Crystal & Symmetry & System & Functional & Remark & Calculated bandgap [eV] \\
\hline
O6Si2Sn & C222, #21 & P2 configuration, 33% heteroatomic pairs & SCAN & doubtful: a label or description may not fit the structure that was computed & 3.23 \\
MoRb4S4 & P-43m, #215 & under +1.2% shear between [110] and [001] & WC & - & 0.29 \\
Ba2ZnAsBi & P21/m & -1% biaxial strain in the (010) plane & HSE06 & - & 0.84 \\
AgHfTi & P4/nmm, #129 & - & v2-sregTM & - & 0.00 \\